{"compound": "monoclinic HfO2", "space_group": "P21/c", "system": "interstitial Co, charge +3, spin 1, about Ci symmetry, nucleus: Hf with 7 O at 2.02 to 2.22 Å and 1 Co at 2.59 Å, 2.59 Å from the atom with the most spin, mean of 2 alike", "method": "r2SCAN on HSE06 geometries", "remark": "hardly checked against measurements for such a metal; the isotropic part lacks core polarization", "A_iso(¹⁷⁷Hf) [MHz]": -1.96, "¹⁷⁷Hf anisotropic hyperfine parameter b (A∥ = a + 2b) [MHz]": 0.27}